C9H20Br5N [I-4]; r2SCAN+rVV10; C 2p orbital occupancy per atom 3.0; occupied C 2p band center relative to the valence band maximum -4.88 eV; H 1s orbital occupancy per atom 0.7; occupied H 1s band center relative to the valence band maximum -5.21 eV; N 2p orbital occupancy per atom 3.1; occupied N 2p band center relative to the valence band maximum -7.02 eV
BiCuS [Pnma]; r2SCAN; real part of the dielectric constant at a wavelength of 633 nm 12; ε″(633 nm) 14
Cu2CoMn3(PO4)6 [P1]; r2SCAN+U; E_f -2.02 eV per atom
K4LaNp3O12 [Im-3m]; r2SCAN; average electron effective mass 2.70 m₀
RbIn2NpCl6 [R3]; r2SCAN+rVV10; calculated band-gap energy 1.91 eV
K2PaCl6 [C2/m]; r2SCAN+rVV10; net magnetic moment μ 0.11 Bohr magnetons per atom
Cr2Te4O11 [P21/c]; r2SCAN+U shifted to the HSE06 gap; zero-frequency electronic refractive index 2.05; high-frequency dielectric constant 4.20; n(589 nm) 2.11; long-wavelength refractive-index anisotropy 0.082; optical anisotropy Δn (589 nm) 0.097; reciprocal dispersive power 22
BiCdI [P21/m]; r2SCAN+rVV10; calculated minimum direct energy gap 1.16 eV; calculated band gap including spin-orbit coupling 0.62 eV
KBaPuO4 [I4mm]; r2SCAN shifted to the HSE06 gap; ordinary refractive index at 589 nm 1.97; refractive index n in the crystallographic c direction at λ = 589 nm 2.04
Mg4Pt2InGe [P-6m2]; r2SCAN; mean Bader charge on magnesium atoms 1.55 e; mean Bader charge on platinum atoms -2.91 e; mean Bader charge on indium atoms 0.00 e; mean Bader charge on germanium atoms -0.38 e
YSnO2N [P63cm]; r2SCAN shifted to the HSE06 gap; photon energy at which the direct absorption coefficient reaches 1 μm⁻¹ 3.33 eV; calculated E_onset − E_g 0.17 eV; photon energy at which the direct absorption coefficient reaches 10 μm⁻¹ 3.98 eV; direct absorption coefficient at 589 nm 0.00 per μm; ideal solar cell efficiency η (thickness L = 0.5 μm, direct absorption) 2.0 %
Sc4RhPd2 [Cmmm]; r2SCAN; hyperbolic bandwidth 0.00 eV; average interband contribution to Im(ε) in the 800–2500 nm range 33
HfNbSi2As2 [P4mm]; r2SCAN; total DOS at the Fermi energy calculated with SOC 0.25 per eV per atom
CaScSe2 [P4/nmm]; r2SCAN; V/N 23.0 Å3/atom
V2Se9 [C2/c]; r2SCAN+rVV10; electron effective mass for density of states calculations 3.1 m₀; N_C (300 K) 1.3e+20 cm^-3; separation between the lowest conduction band and the next one of the same spin 0.00 eV; m_h 5.8 m₀; valence-band density-of-states effective mass 6.8 m₀; valence-band effective DOS at room temperature 4.4e+20 cm^-3
C12H6N4O2Zn [Pc]; r2SCAN+rVV10; principal EFG component V_zz at the Zn site -3.53 ×10²¹ V/m²; asymmetry parameter of the electric field gradient at Zn 0.67; Zn NQCC (absolute value) 10.4 MHz; highest NQR transition frequency for Zn 2.91 MHz
K3H2At3 [P-1]; r2SCAN+rVV10; mean Bader charge on potassium atoms 0.82 e; mean Bader charge on hydrogen atoms -0.02 e; mean Bader charge on astatine atoms -0.81 e
LiBa2GeH [P21/m]; r2SCAN+rVV10; V/N 25.7 Å3/atom
PaSnI6 [C2/m]; r2SCAN+rVV10; m_e* at 14° from [10−1] 1.5 m₀; m_e* at 14° from [101] 12 m₀
FeGa2VO6 [C2/c]; r2SCAN+U shifted to the HSE06 gap; calculated E_onset − E_g 0.19 eV; photon energy at which the direct absorption coefficient reaches 10 μm⁻¹ 2.69 eV; direct absorption coefficient at 589 nm 0.00 per μm; ideal solar cell efficiency η (thickness L = 0.5 μm, direct absorption) 21.1 %
TlSn2VBr8 [P-1]; r2SCAN+U+rVV10; local magnetic moment on V 1.85 μ_B
YMgAu4Ga2 [R-3m]; r2SCAN; bulk modulus B 97 GPa
CsMgVCl6 [C2]; r2SCAN+U+rVV10; μ_0M_s 0.086 T
SrPtAu11 [C2/m]; r2SCAN; principal EFG component V_zz at the Sr site -1.74 ×10²¹ V/m²; asymmetry parameter of the electric field gradient at Sr 0.84; Sr NQCC (absolute value) 12.8 MHz; highest NQR transition frequency for Sr 2.01 MHz